gaseous VO2Br, name: bromodioxovanadium
functional: G0W0@ωB97X-D3(BJ)//ωB97X-D3(BJ)
remark: not checked against measurements
binding energy of the occupied level numbered 7 from the HOMO, degenerate sets counted once: 14.1 eV
binding energy of the occupied level numbered 8 from the HOMO, degenerate sets counted once: 14.5 eV
binding energy of the occupied level numbered 9 from the HOMO, degenerate sets counted once: 14.9 eV
binding energy of the occupied level numbered 10 from the HOMO, degenerate sets counted once: 24.2 eV
binding energy of the occupied level numbered 11 from the HOMO, degenerate sets counted once: 28.9 eV

gaseous RuFCl, name: chlorofluororuthenium
functional: G0W0@ωB97X-D3(BJ)//ωB97X-D3(BJ)
remark: not checked against measurements
binding energy of the occupied level numbered 7 from the HOMO, degenerate sets counted once: 13.1 eV
binding energy of the occupied level numbered 8 from the HOMO, degenerate sets counted once: 13.2 eV
binding energy of the occupied level numbered 9 from the HOMO, degenerate sets counted once: 13.2 eV
binding energy of the occupied level numbered 10 from the HOMO, degenerate sets counted once: 13.9 eV
binding energy of the occupied level numbered 11 from the HOMO, degenerate sets counted once: 15.3 eV
binding energy of the occupied level numbered 12 from the HOMO, degenerate sets counted once: 16.3 eV

gaseous RhCp(CO), name: carbonyl(cyclopentadienyl)rhodium
functional: G0W0@ωB97X-D3(BJ)//ωB97X-D3(BJ)
remark: not checked against measurements; a ground state's spin is unsure
binding energy of the occupied level numbered 7 from the HOMO, degenerate sets counted once: 13.8 eV
binding energy of the occupied level numbered 8 from the HOMO, degenerate sets counted once: 14.3 eV
binding energy of the occupied level numbered 9 from the HOMO, degenerate sets counted once: 15.1 eV
binding energy of the occupied level numbered 10 from the HOMO, degenerate sets counted once: 17.8 eV
binding energy of the occupied level numbered 11 from the HOMO, degenerate sets counted once: 18.2 eV
binding energy of the occupied level numbered 12 from the HOMO, degenerate sets counted once: 18.2 eV

gaseous PbBr3, name: lead tribromide
functional: G0W0@ωB97X-D3(BJ)//ωB97X-D3(BJ)
remark: not checked against measurements
binding energy of the occupied level numbered 7 from the HOMO, degenerate sets counted once: 12.6 eV
binding energy of the occupied level numbered 8 from the HOMO, degenerate sets counted once: 16.8 eV
binding energy of the occupied level numbered 9 from the HOMO, degenerate sets counted once: 17.3 eV
binding energy of the occupied level numbered 10 from the HOMO, degenerate sets counted once: 23.8 eV
binding energy of the occupied level numbered 11 from the HOMO, degenerate sets counted once: 24.3 eV